Relaxed structures from a DFT study of N on O's site near the interface of amorphous HfO2 on amorphous In3GaZn2O8

They can include metastable forms and reference structures, such as a clean host or a free molecule. Learned potentials proposed many of the starting structures, and made any amorphous part.

A periodic cell (Ga10Hf40In30NO159Zn20, charge +3), relaxed in r2SCAN:
260
Lattice="11 0 0 0 11 0 0 0 26.6804" pbc="T T T"
In 1.732 9.246 0.249
O 4.362 5.73 0.34
O 5.072 0.013 0.513
Ga 0.859 4.084 0.731
O 3.474 8.256 0.737
In 9.643 1.835 0.925
O 10.528 5.396 0.904
Zn 5.058 1.885 1.046
O 0.413 7.79 1.138
O 6.997 5.31 1.424
Zn 6.923 7.401 1.421
O 7.432 9.638 1.476
O 8.87 7.343 1.645
In 9.635 9.402 1.767
In 1.905 0.953 1.948
O 0.602 2.616 1.91
In 4.865 9.507 1.944
O 0.724 10.218 1.901
O 1.949 5.044 1.993
In 3.657 6.51 2.104
Zn 7.222 0.436 2.174
In 8.885 5.244 2.297
O 3.574 2.175 2.396
Zn 5.895 4.128 2.422
Ga 0.738 6.45 2.401
O 9.249 0.413 2.451
O 6.398 2.28 2.489
O 9.149 3.191 2.733
O 5.388 7.615 2.761
O 3.148 10.427 2.95
Zn 3.018 3.797 3.283
O 2.119 7.314 3.334
O 4.589 5.023 3.485
O 5.803 10.721 3.51
O 10.524 5.869 3.655
In 1.564 9.243 3.681
Zn 4.283 0.898 3.785
Zn 7.747 2.42 3.886
In 0.009 3.418 3.917
O 10.294 9.098 3.877
O 7.897 5.623 4.209
O 0.713 1.303 4.252
In 9.989 0.136 4.461
In 5.781 6.573 4.615
In 9.236 7.382 4.56
O 1.865 3.904 4.824
O 8.031 0.662 4.87
O 7.284 8.069 4.926
In 6.633 9.929 5.254
O 3.589 1.419 5.471
O 7.05 3.092 5.619
O 9.802 3.672 5.59
O 3.885 6.946 5.729
Ga 8.09 4.646 5.8
O 1.855 9.335 5.765
In 2.657 5.285 6.15
In 1.594 1.21 6.163
O 6.321 5.493 6.319
O 4.773 9.75 6.392
O 10.685 0.068 6.515
O 9.873 7.907 6.476
Ga 3.359 8.516 6.515
In 7.676 1.416 6.796
Zn 5.496 3.599 6.829
Ga 4.339 0.497 6.878
Zn 0.266 9.176 6.912
O 7.461 10.375 7.17
O 5.667 1.608 7.485
In 10.652 4.023 7.514
O 3.827 4.251 7.491
O 8.813 5.226 7.474
O 1.067 5.558 7.454
Ga 9.073 7.025 7.834
O 2.788 0.422 7.856
O 0.858 2.3 7.91
O 9.12 2.301 7.96
Zn 6.191 6.127 8.073
O 2.856 8.148 8.287
In 10.405 0.647 8.543
O 7.469 7.532 8.672
O 6.3 4.185 8.783
Zn 1.572 6.742 8.906
O 0.583 9.812 8.86
In 6.948 9.609 8.975
O 10.359 7.183 9.116
Zn 2.192 1.991 9.291
In 8.076 3.401 9.38
In 2.765 9.936 9.407
Zn 5.529 1.371 9.486
In 4.284 4.452 9.551
O 9.03 9.997 9.634
O 4.996 10.449 9.603
O 5.263 6.465 9.813
O 4.014 2.43 9.891
O 9.964 4.429 9.925
O 7.337 1.5 10.052
Ga 10.547 8.868 10.118
O 2.659 5.654 10.261
O 10.229 1.353 10.516
O 2.204 0.492 10.68
Ga 10.355 6.186 10.778
In 6.985 7.096 10.885
O 0.866 7.554 10.885
O 6.663 9.149 11.107
In 8.534 0.317 11.226
O 1.685 3.008 11.161
In 3.809 7.118 11.218
O 8.99 7.35 11.382
O 3.41 9.106 11.423
N 7.995 3.946 11.537
In 10.666 3.131 11.569
Ga 5.097 10.094 11.583
O 7.605 5.083 11.784
Zn 0.72 0.441 11.908
In 3.512 1.896 11.918
O 10.738 9.685 11.951
O 4.128 4.058 12.086
In 2.117 4.759 12.221
O 5.346 0.861 12.274
O 10.935 5.191 12.256
O 5.509 6.698 12.533
In 1.312 8.328 12.79
O 10.606 1.617 13.101
In 9.122 8.685 13.081
O 8.117 10.661 13.097
O 2.663 6.61 13.156
Ga 5.115 5.018 13.28
O 2.413 0.906 13.458
Zn 8.148 3.51 13.491
O 5.108 9.76 13.572
O 6.375 3.847 13.902
O 10.7 7.46 13.854
O 1.225 3.865 14.008
Zn 5.875 8.007 14.023
O 7.727 7.742 14.178
Hf 6.232 0.379 14.28
Zn 3.295 10.346 14.311
O 9.288 4.466 14.529
Hf 0.004 5.56 14.455
O 2.219 8.721 14.635
Zn 9.679 0.6 14.698
Hf 1.088 1.962 14.748
O 4.354 5.272 14.959
O 5.128 1.877 15.177
O 0.392 10.838 15.264
O 7.939 0.532 15.409
Hf 3.151 6.991 15.358
O 10.366 2.297 15.714
Zn 8.283 6.714 15.654
O 4.901 7.928 15.69
O 1.509 5.89 15.841
Hf 5.742 3.889 15.904
O 5.698 10.632 16.096
O 2.382 2.301 16.233
O 3.007 10.687 16.232
O 10.004 5.947 16.273
O 7.461 2.854 16.443
O 6.885 5.469 16.412
Hf 9.296 3.831 16.556
Hf 1.278 9.701 16.687
Hf 4.253 1.098 16.891
O 7.632 7.931 17.098
O 2.453 7.853 17.245
Hf 5.806 8.909 17.235
Hf 7.795 0.98 17.373
O 4.48 3.436 17.386
O 10.763 8.283 17.39
O 0.171 4.103 17.597
Hf 0.665 6.428 17.703
O 9.472 10.717 17.662
Hf 2.077 3.319 17.922
O 5.925 1.282 18.27
O 9.253 2.134 18.255
O 8.644 4.696 18.256
Hf 7.078 6.032 18.387
Hf 9.023 8.833 18.372
O 1.262 10.676 18.449
O 5.279 7.389 18.456
O 4.465 9.941 18.495
O 7.206 10.056 18.503
O 3.347 1.819 18.68
O 2.193 5.2 18.728
O 0.915 2.155 19.145
Hf 10.494 0.585 19.241
O 5.97 4.781 19.311
Hf 3.595 8.171 19.406
Hf 5.213 2.98 19.467
Hf 10.096 3.705 19.491
O 10.693 5.873 19.519
O 8.347 7.211 19.525
O 1.486 7.724 19.722
O 10.01 9.513 20.005
Hf 2.492 0.671 20.127
Hf 5.898 10.713 20.051
O 6.827 2.411 20.483
O 4.518 1.049 20.733
O 9.831 1.96 20.716
Hf 1.543 5.789 20.666
O 3.623 6.601 20.68
O 2.704 9.708 20.742
O 8.727 4.508 20.758
O 5.067 9.051 20.891
O 0.629 0.186 21.013
O 4.28 3.694 21.14
O 0.507 4.003 21.066
Hf 9.297 6.36 21.176
Hf 0.694 9.074 21.21
O 7.333 10.655 21.383
O 2.3 1.923 21.736
O 0.115 6.992 21.884
Hf 7.49 3.46 21.983
Hf 0.318 2.138 22.108
O 8.027 7.624 22.108
Hf 4.412 5.499 22.233
O 6.426 5.192 22.378
O 2.272 5.639 22.555
Hf 3.905 9.127 22.608
Hf 4.154 2.151 22.666
Hf 8.204 9.537 22.682
O 1.964 8.567 22.831
O 10.22 9.403 22.801
O 4.201 0.026 23.113
O 8.875 5.392 23.107
O 6.197 2.353 23.251
O 8.901 2.617 23.278
O 4.817 7.37 23.278
O 4.046 4.053 23.626
O 0.612 0.67 23.728
O 0.454 3.25 23.822
Hf 7.268 6.588 23.813
Hf 1.364 6.866 23.845
O 7.276 8.649 24.279
O 8.62 10.927 24.27
Hf 9.741 4.198 24.541
O 3.228 1.833 24.561
Hf 7.522 1.711 24.693
Hf 10.514 10.248 24.696
O 6.141 0.185 24.922
O 10.937 5.908 24.911
O 3.744 9.19 24.863
O 5.76 5.786 24.996
O 2.812 6.3 25.071
O 0.588 8.497 25.244
Hf 4.137 0.112 25.257
Hf 1.194 1.891 25.271
O 8.079 3.501 25.516
O 8.399 6.28 25.525
Hf 3.884 4.309 25.598
Hf 4.496 7.375 25.598
Hf 7.288 9.882 26.073
O 10.856 0.565 26.206
O 10.629 3.126 26.198
O 9.299 9.144 26.224
O 5.333 3.138 26.319
O 2.2 3.495 26.293
Zn 6.788 4.696 26.295
Hf 10.045 7.108 26.353
O 2.396 0.306 26.505
O 6.037 8.294 26.571
O 7.919 0.957 26.665

A periodic cell (Ga10Hf40In30NO159Zn20, charge +3), relaxed in r2SCAN:
260
Lattice="11 0 0 0 11 0 0 0 26.6804" pbc="T T T"
O 7.896 0.935 0.027
O 4.346 5.739 0.337
In 1.705 9.251 0.264
O 5.05 0.029 0.532
Ga 0.836 4.09 0.748
O 3.455 8.26 0.723
O 10.492 5.396 0.92
In 9.633 1.838 0.961
Zn 5.005 1.903 1.071
O 0.368 7.8 1.148
O 6.996 5.337 1.434
Zn 6.906 7.426 1.456
O 7.408 9.616 1.486
O 8.837 7.345 1.623
In 9.63 9.388 1.79
O 0.566 2.622 1.928
In 4.81 9.509 1.949
O 0.692 10.227 1.911
In 1.869 0.964 1.976
O 1.927 5.063 1.99
Zn 7.173 0.452 2.107
In 3.64 6.511 2.109
O 3.546 2.178 2.418
Zn 5.896 4.135 2.414
In 8.87 5.248 2.354
Ga 0.715 6.461 2.42
O 9.18 0.394 2.468
O 6.401 2.287 2.498
O 9.117 3.188 2.796
O 5.368 7.622 2.761
O 3.112 10.427 2.949
Zn 3.004 3.812 3.3
O 2.099 7.349 3.305
O 4.592 5.021 3.473
O 5.788 10.742 3.469
O 10.485 5.915 3.675
In 1.516 9.26 3.711
Zn 4.239 0.876 3.814
O 10.244 9.097 3.897
Zn 7.689 2.406 3.968
In 10.979 3.387 3.989
O 0.649 1.279 4.267
O 7.871 5.607 4.27
In 9.903 0.132 4.51
In 5.755 6.567 4.652
In 9.218 7.383 4.661
O 1.839 3.957 4.803
O 7.255 8.079 4.89
O 7.971 0.703 4.96
In 6.609 9.948 5.256
O 3.475 1.384 5.461
O 7.059 3.086 5.726
O 9.804 3.67 5.676
O 3.839 6.929 5.678
O 1.827 9.341 5.769
Ga 8.111 4.635 5.869
In 1.508 1.144 6.213
In 2.623 5.281 6.199
O 4.713 9.747 6.282
O 6.272 5.476 6.384
O 10.608 0.052 6.528
O 9.901 7.907 6.549
Ga 3.338 8.493 6.509
Ga 4.233 0.444 6.861
Zn 5.506 3.604 6.852
In 7.616 1.383 6.999
Zn 0.28 9.187 6.967
O 7.408 10.313 7.16
O 5.531 1.616 7.415
O 3.841 4.239 7.498
O 8.786 5.298 7.492
O 1.056 5.531 7.5
In 10.598 3.993 7.672
O 2.72 0.341 7.884
O 0.819 2.246 7.931
Ga 9.137 7.051 7.942
O 9.049 2.325 8.129
Zn 6.346 6.087 8.176
O 2.84 8.103 8.254
In 10.316 0.592 8.583
O 6.318 4.073 8.803
O 7.535 7.553 8.762
O 0.501 9.787 8.854
Zn 1.474 6.745 8.984
In 7 9.686 9.067
Zn 2.138 1.933 9.317
O 10.42 7.045 9.276
Zn 5.381 1.301 9.417
In 2.641 9.813 9.496
O 7.212 0.95 9.569
In 4.315 4.462 9.574
O 4.876 10.376 9.601
In 8.051 3.459 9.697
O 9.069 10.025 9.74
O 10.101 4.296 9.791
O 5.3 6.421 9.84
O 3.968 2.433 9.878
O 2.661 5.66 10.24
Ga 10.526 8.818 10.25
O 10.356 1.222 10.584
O 2.238 0.465 10.718
O 1.323 8.004 10.689
Ga 9.853 5.943 10.794
In 7.035 7.086 11.021
In 3.785 7.205 11.104
O 6.628 9.117 11.135
In 8.404 0.513 11.233
O 1.648 2.969 11.19
O 8.052 5.273 11.227
O 9.176 7.673 11.337
In 10.615 3.08 11.606
O 3.505 9.154 11.624
Ga 5.121 10.122 11.572
N 8.454 2.673 11.67
Zn 0.739 0.419 11.878
In 3.561 1.921 11.927
O 4.088 4.073 12.063
In 2.061 4.796 12.123
O 10.846 9.695 12.083
O 5.443 0.894 12.196
O 10.903 5.258 12.19
O 5.419 6.773 12.534
In 1.383 8.348 12.781
Zn 8.11 4.154 12.904
In 9.177 8.788 13.131
O 8.092 10.668 13.068
O 10.793 1.539 13.174
Ga 5.032 5.099 13.235
O 2.612 6.594 13.192
O 2.591 0.97 13.533
O 5.217 9.862 13.659
O 6.447 4.076 13.768
O 10.745 7.494 13.877
O 1.244 3.909 13.954
O 7.741 7.674 14.043
Zn 5.892 8.054 13.992
Hf 6.369 0.428 14.231
Zn 3.394 10.354 14.34
O 9.235 4.534 14.398
Hf 0.007 5.582 14.398
Zn 9.769 0.721 14.668
Hf 1.225 2.007 14.707
O 2.25 8.768 14.683
O 4.357 5.293 14.969
O 5.201 1.937 15.079
Hf 3.155 6.99 15.344
O 8.081 0.449 15.408
O 0.489 10.966 15.368
Zn 8.294 6.735 15.574
O 10.429 2.429 15.65
O 4.908 7.981 15.665
Hf 5.82 3.897 15.768
O 1.504 5.91 15.844
O 2.473 2.404 16.226
O 9.99 5.942 16.247
O 5.854 10.767 16.168
O 3.108 10.745 16.275
O 7.483 2.804 16.383
O 6.983 5.437 16.373
Hf 9.244 3.868 16.457
Hf 1.368 9.737 16.675
Hf 4.351 1.21 16.853
O 7.645 7.951 17.04
Hf 5.813 8.947 17.205
Hf 7.796 0.924 17.338
O 4.679 3.411 17.343
O 2.508 7.843 17.281
O 10.805 8.299 17.363
O 0.143 4.11 17.585
Hf 0.672 6.442 17.675
O 9.489 10.702 17.668
Hf 2.027 3.33 17.924
O 9.258 2.109 18.228
O 8.635 4.67 18.239
O 5.95 1.273 18.32
Hf 7.063 6.056 18.34
Hf 9.048 8.819 18.337
O 5.313 7.385 18.422
O 4.492 9.906 18.516
O 7.23 10.029 18.516
O 1.301 10.676 18.466
O 3.371 1.885 18.67
O 2.193 5.194 18.717
O 0.903 2.142 19.125
Hf 10.498 0.568 19.239
O 6.009 4.808 19.338
Hf 3.6 8.152 19.373
Hf 5.241 2.991 19.451
Hf 10.082 3.684 19.452
O 10.685 5.874 19.498
O 8.347 7.196 19.485
O 1.485 7.719 19.725
O 10.021 9.489 19.994
Hf 5.909 10.693 20.044
Hf 2.516 0.67 20.089
O 6.843 2.453 20.504
O 4.535 1.046 20.724
O 9.839 1.946 20.708
O 8.735 4.497 20.744
Hf 1.534 5.785 20.652
O 3.623 6.581 20.655
O 2.725 9.701 20.729
O 5.091 9.037 20.911
O 0.65 0.183 21.005
O 0.509 3.992 21.038
O 4.29 3.695 21.135
Hf 9.294 6.356 21.142
Hf 0.707 9.076 21.197
O 7.349 10.674 21.381
O 2.31 1.922 21.714
O 0.102 6.983 21.88
Hf 7.5 3.49 22.01
Hf 0.333 2.137 22.09
O 8.036 7.622 22.095
Hf 4.397 5.494 22.219
O 6.412 5.204 22.381
O 2.263 5.64 22.545
Hf 3.91 9.132 22.596
Hf 4.152 2.151 22.656
Hf 8.209 9.537 22.667
O 1.964 8.562 22.825
O 10.22 9.414 22.799
O 4.196 0.033 23.116
O 8.85 5.36 23.09
O 6.196 2.36 23.264
O 8.886 2.609 23.303
O 4.809 7.364 23.279
O 4.038 4.051 23.625
O 0.607 0.671 23.733
O 0.437 3.248 23.818
Hf 7.251 6.587 23.794
Hf 1.351 6.867 23.832
O 7.262 8.649 24.263
O 8.602 10.917 24.286
O 3.216 1.839 24.565
Hf 9.727 4.194 24.551
Hf 7.507 1.714 24.7
Hf 10.508 10.251 24.696
O 6.128 0.186 24.936
O 10.927 5.905 24.909
O 3.747 9.195 24.859
O 5.755 5.79 25
O 2.804 6.298 25.061
O 0.577 8.497 25.247
Hf 4.119 0.117 25.262
Hf 1.177 1.896 25.276
O 8.063 3.491 25.542
O 8.391 6.267 25.501
Hf 3.864 4.311 25.597
Hf 4.481 7.376 25.59
Hf 7.284 9.865 26.043
O 10.832 0.572 26.212
O 10.611 3.127 26.209
O 9.284 9.139 26.228
O 2.179 3.502 26.302
Zn 6.782 4.714 26.303
O 5.315 3.157 26.35
Hf 10.026 7.101 26.35
O 2.376 0.306 26.513
O 6.04 8.292 26.57

A periodic cell (Ga10Hf40In30NO159Zn20, charge +3), relaxed in r2SCAN:
260
Lattice="11 0 0 0 11 0 0 0 26.6804" pbc="T T T"
O 4.382 5.755 0.347
In 1.744 9.266 0.25
O 5.089 0.039 0.511
Ga 0.873 4.106 0.735
O 3.483 8.272 0.741
In 9.653 1.856 0.914
O 10.552 5.421 0.921
Zn 5.068 1.904 1.056
O 0.426 7.814 1.145
O 7.023 5.331 1.425
Zn 6.936 7.414 1.414
O 7.447 9.657 1.479
O 8.883 7.356 1.605
In 9.645 9.4 1.778
In 1.922 0.971 1.945
O 0.623 2.63 1.906
In 4.888 9.521 1.927
O 0.73 10.236 1.907
O 1.968 5.067 1.994
In 3.673 6.531 2.113
Zn 7.243 0.459 2.171
In 8.908 5.279 2.314
O 9.275 0.423 2.43
O 3.59 2.193 2.41
Zn 5.908 4.144 2.398
Ga 0.753 6.469 2.406
O 6.424 2.301 2.476
O 9.177 3.216 2.717
O 5.411 7.635 2.765
O 3.167 10.441 2.928
Zn 3.039 3.823 3.287
O 2.133 7.332 3.341
O 4.617 5.037 3.476
O 5.812 10.739 3.491
O 10.543 5.91 3.674
In 1.583 9.263 3.662
Zn 4.287 0.901 3.79
Zn 7.77 2.467 3.87
In 0.038 3.407 3.905
O 10.31 9.098 3.909
O 7.932 5.633 4.223
O 0.751 1.308 4.254
In 10.008 0.159 4.431
In 5.816 6.582 4.602
In 9.288 7.381 4.65
O 8.044 0.687 4.813
O 1.865 3.96 4.806
O 7.335 8.074 4.918
In 6.663 9.93 5.207
O 3.598 1.392 5.486
O 7.064 3.11 5.609
O 9.8 3.659 5.558
O 3.893 6.944 5.688
O 1.91 9.408 5.74
Ga 8.106 4.665 5.822
In 1.625 1.096 6.178
In 2.64 5.316 6.154
O 6.362 5.527 6.313
O 4.82 9.735 6.355
O 10.682 0.053 6.475
Ga 3.399 8.52 6.481
O 9.954 7.853 6.598
In 7.687 1.401 6.743
Zn 5.501 3.595 6.778
Ga 4.372 0.465 6.879
Zn 0.317 9.183 6.865
O 7.537 10.354 7.101
O 3.823 4.23 7.438
O 5.694 1.589 7.466
In 10.673 3.942 7.454
O 8.894 5.222 7.495
O 1.046 5.535 7.499
O 2.857 0.371 7.907
O 0.881 2.241 7.902
O 9.14 2.271 7.916
Ga 9.152 6.99 7.964
Zn 6.235 6.128 8.073
O 2.886 8.103 8.224
In 10.395 0.608 8.515
O 6.314 4.145 8.659
O 7.514 7.504 8.736
O 0.652 9.834 8.752
Zn 1.624 6.696 8.939
In 7.065 9.631 8.938
Zn 2.21 1.912 9.31
In 7.981 3.195 9.368
O 10.342 7.089 9.434
Zn 5.505 1.294 9.46
In 4.311 4.42 9.479
In 2.831 9.823 9.462
O 9.141 9.899 9.57
O 5.125 10.361 9.573
O 5.17 6.477 9.75
O 7.378 1.208 9.899
O 4.05 2.411 9.925
O 9.729 4.206 10.05
Ga 10.759 8.885 10.066
O 2.66 5.546 10.254
O 10.243 1.255 10.516
O 2.238 0.404 10.697
O 1.42 7.993 10.693
Ga 9.94 5.888 10.814
In 6.769 7.106 10.905
O 1.652 2.917 11.12
In 8.588 0.157 11.223
In 3.635 7.143 11.19
O 6.884 9.183 11.178
N 7.371 3.806 11.42
O 6.335 4.445 11.377
O 3.684 9.15 11.442
In 10.66 3.014 11.631
Ga 5.272 10.111 11.6
O 8.604 6.774 11.691
Zn 0.748 0.362 11.893
In 3.531 1.833 11.949
O 10.619 9.55 11.893
In 2.084 4.675 12.182
O 10.96 5.19 12.169
O 5.446 0.892 12.261
O 4.027 3.935 12.274
O 5.346 6.74 12.549
In 1.244 8.298 12.787
In 8.975 8.564 13.009
O 10.65 1.484 13.096
O 2.528 6.553 13.146
Zn 8.078 4.03 13.22
O 8.195 10.654 13.155
Ga 5.016 5.046 13.325
O 2.431 0.86 13.475
O 5.185 9.815 13.62
O 10.617 7.417 13.763
O 1.143 3.799 13.95
O 6.399 4.075 14.002
Zn 5.793 8.006 14.054
Hf 6.264 0.429 14.321
O 7.64 7.762 14.26
Zn 3.337 10.312 14.317
Hf 0.01 5.534 14.407
O 9.305 4.424 14.455
O 2.198 8.726 14.582
Zn 9.65 0.538 14.656
Hf 1.073 1.899 14.767
O 4.287 5.318 15.02
O 5.14 1.931 15.179
O 0.377 10.829 15.293
Hf 3.099 7.004 15.364
O 7.945 0.536 15.461
O 10.354 2.286 15.703
Zn 8.273 6.744 15.703
O 4.832 7.979 15.723
O 1.474 5.864 15.814
Hf 5.737 3.941 15.947
O 5.688 10.68 16.131
O 2.376 2.309 16.225
O 9.986 5.93 16.21
O 2.998 10.687 16.237
O 7.434 2.883 16.49
Hf 9.284 3.815 16.522
O 6.856 5.522 16.457
Hf 1.27 9.71 16.72
Hf 4.24 1.124 16.883
O 7.623 7.963 17.133
O 2.378 7.846 17.206
Hf 5.793 8.932 17.247
Hf 7.783 1.002 17.403
O 4.433 3.472 17.41
O 10.728 8.28 17.399
O 0.166 4.122 17.577
Hf 0.633 6.418 17.673
O 9.467 10.742 17.695
Hf 2.084 3.341 17.912
O 8.665 4.733 18.224
O 5.898 1.305 18.282
O 9.257 2.166 18.252
Hf 7.084 6.052 18.422
Hf 9.016 8.861 18.402
O 5.28 7.414 18.48
O 4.46 9.953 18.517
O 7.197 10.09 18.526
O 1.255 10.691 18.471
O 3.333 1.825 18.678
O 2.176 5.225 18.717
O 0.911 2.188 19.147
Hf 10.492 0.618 19.255
O 5.979 4.781 19.319
Hf 5.198 2.992 19.474
Hf 10.097 3.739 19.474
O 10.699 5.908 19.514
Hf 3.627 8.202 19.466
O 8.351 7.237 19.55
O 1.52 7.766 19.759
O 10.013 9.536 20.031
Hf 2.485 0.704 20.145
Hf 5.893 10.746 20.065
O 6.822 2.406 20.481
O 4.508 1.079 20.744
O 9.819 1.998 20.715
O 8.709 4.541 20.731
Hf 1.552 5.819 20.661
O 3.643 6.596 20.686
O 2.711 9.754 20.781
O 5.064 9.068 20.911
O 0.621 0.224 21.026
O 0.491 4.04 21.069
O 4.284 3.715 21.154
Hf 9.312 6.377 21.184
Hf 0.702 9.104 21.225
O 7.32 10.668 21.404
O 2.295 1.962 21.749
O 0.128 7.014 21.89
Hf 7.502 3.468 21.967
Hf 0.307 2.175 22.111
O 8.039 7.639 22.118
Hf 4.423 5.516 22.25
O 6.439 5.203 22.384
O 2.279 5.656 22.555
Hf 3.905 9.158 22.637
Hf 4.155 2.178 22.676
Hf 8.213 9.551 22.691
O 10.229 9.418 22.814
O 1.971 8.588 22.852
O 4.208 0.057 23.125
O 8.894 5.405 23.096
O 6.206 2.374 23.248
O 8.915 2.635 23.271
O 4.82 7.392 23.288
O 4.055 4.073 23.641
O 0.615 0.697 23.73
O 0.461 3.279 23.828
Hf 7.285 6.599 23.814
Hf 1.374 6.879 23.847
O 7.288 8.661 24.289
O 8.633 10.944 24.272
Hf 9.747 4.225 24.546
O 3.235 1.857 24.573
Hf 7.533 1.727 24.684
Hf 10.527 10.268 24.701
O 6.154 0.202 24.919
O 10.954 5.923 24.92
O 3.757 9.217 24.874
O 5.775 5.809 25.001
O 2.826 6.318 25.077
Hf 4.151 0.141 25.266
Hf 1.201 1.917 25.27
O 0.599 8.515 25.252
O 8.086 3.514 25.513
O 8.424 6.277 25.515
Hf 3.893 4.333 25.611
Hf 4.51 7.395 25.599
Hf 7.304 9.904 26.076
O 10.87 0.59 26.208
O 10.638 3.154 26.202
O 9.311 9.165 26.222
O 5.341 3.166 26.336
O 2.211 3.515 26.299
Zn 6.804 4.713 26.297
Hf 10.058 7.13 26.357
O 2.408 0.324 26.512
O 6.042 8.324 26.581
O 7.93 0.975 26.66
